First-principles data

| formula | space group | theory | result |
|---|---|---|---|
| Bi1 O6 Sc1 Sr2 | P2₁/c, monoclinic | DFT-r2SCAN | electric field gradient Vzz at Sr -4.69 ×10²¹ V/m²; EFG asymmetry (Sr) 0.50; magnitude of CQ(Sr) 34.6 MHz; highest ν_NQR(Sr) 5.65 MHz; electric field gradient Vzz at Bi 2.55 ×10²¹ V/m²; EFG asymmetry (Bi) 0.66 |
| Ag1 Sc1 Se2 | P-3m1, trigonal | r2SCAN shifted to the HSE06 gap | n(E ⊥ c) at 589 nm 3.60; refractive index along the c axis at 589 nm 3.74 |
| O2 Ra1 Sr1 | R-3m, rhombohedral | r2SCAN + SOC | valence-band ΔSO 0.43 eV; magnitude of the valence-band spin splitting 0.00 meV; linear spin-splitting coefficient for holes 0.00 eV Å; conduction-band spin splitting 0.00 meV; coefficient α of the linear-in-k spin splitting in the conduction band 0.00 eV Å |
| C4 Cu1 Zr6 | Cmcm, orthorhombic | DFT-r2SCAN | average net Bader charge per Zr atom 1.71 e; average net Bader charge per Cu atom -1.79 e; average net Bader charge per C atom -2.11 e |
| F4 Ti1 | Pnma, orthorhombic | r2SCAN+rVV10 | electron occupation of the 3d subshell per titanium atom 1.7; DOS-weighted average of E − E_VBM over occupied Ti 3d states -2.59 eV; electron occupation of the 2p subshell per fluorine atom 5.5; DOS-weighted average of E − E_VBM over occupied F 2p states -1.58 eV |
| Ga6 In2 Mg1 | P6/mmm, hexagonal | DFT-r2SCAN | interband ε2 at 3 eV 4.2; interband ε2 at 5 eV 1.5 |
| U2O5 | C2/c | DFT-HSE06 | computed Eg^dir 3.15 eV |
| Co1 Ga5 Sm1 | P4/mmm, tetragonal | DFT-r2SCAN | CIELAB lightness L* 79; a* -1; CIELAB b* -5; CIELAB chroma 5 |
| Ag2 As2 Na1 Rb3 | Pm, monoclinic | r2SCAN+rVV10 | electron occupation of the 4p subshell per rubidium atom 6.0; DOS-weighted average of E − E_VBM over occupied Rb 4p states -11.82 eV; electron occupation of the 4d subshell per silver atom 9.8; DOS-weighted average of E − E_VBM over occupied Ag 4d states -4.00 eV; electron occupation of the 4s subshell per arsenic atom 1.8; DOS-weighted average of E − E_VBM over occupied As 4s states -9.51 eV |
| F6 Ge1 Sn1 | Fm-3m, cubic | DFT-r2SCAN | electron occupation of the 4p subshell per germanium atom 0.7; DOS-weighted average of E − E_VBM over occupied Ge 4p states -5.73 eV; electron occupation of the 2p subshell per fluorine atom 5.6; DOS-weighted average of E − E_VBM over occupied F 2p states -3.76 eV |
| Ba3 Ga2 Sb4 | C2/m, monoclinic | r2SCAN+rVV10 | electron occupation of the 5p subshell per barium atom 6.0; DOS-weighted average of E − EF over occupied Ba 5p states -13.82 eV; electron occupation of the 4s subshell per gallium atom 1.3; DOS-weighted average of E − EF over occupied Ga 4s states -6.38 eV; electron occupation of the 4p subshell per gallium atom 2.0; electron occupation of the 5s subshell per antimony atom 1.7 |
| O7 Ta2 Tl2 | Fd-3m, cubic | DFT-r2SCAN | plasma energy ħω_p 0.28 eV; rms Fermi velocity ⟨v_F²⟩^(1/2) 1.26 ×10⁵ m/s; product of resistivity and mean free path 888 ×10⁻¹⁶ Ω m² |
| C₆H₁₆Cl₂GeN₈ | C2/c, monoclinic | r2SCAN+rVV10 | electric field gradient Vzz at Ge -5.58 ×10²¹ V/m²; EFG asymmetry (Ge) 0.16; magnitude of CQ(Ge) 26.4 MHz; highest ν_NQR(Ge) 4.40 MHz; electric field gradient Vzz at Cl 19.2 ×10²¹ V/m²; EFG asymmetry (Cl) 0.05 |
| As3 Au1 Te4 Y8 | R-3m, rhombohedral | r2SCAN+rVV10 | orbital-resolved DOS at EF for Y 4d (eV⁻¹ per Y atom) 0.69; orbital-resolved DOS at EF for Au 5d (eV⁻¹ per Au atom) 0.038; orbital-resolved DOS at EF for As 4s (eV⁻¹ per As atom) 0.003; orbital-resolved DOS at EF for As 4p (eV⁻¹ per As atom) 0.073; orbital-resolved DOS at EF for Te 5s (eV⁻¹ per Te atom) 0.005; orbital-resolved DOS at EF for Te 5p (eV⁻¹ per Te atom) 0.071 |
| Mg30FeVO32 | P4/mmm | r2SCAN+U | electric field gradient Vzz at Fe 18.5 ×10²¹ V/m²; EFG asymmetry (Fe) 0.00; electric field gradient Vzz at V 0.193 ×10²¹ V/m²; EFG asymmetry (V) 0.00; magnitude of CQ(V) 0.242 MHz; highest ν_NQR(V) 0.052 MHz |
| Cs2 Li1 Np3 S8 | P1, triclinic | r2SCAN+rVV10 | convex hull distance ΔE_hull 75 meV/atom; cohesive energy (E_coh) 4.70 eV/atom; D_calc 4.62 g/cc; formation energy per atom including spin-orbit coupling -1.663 eV/atom |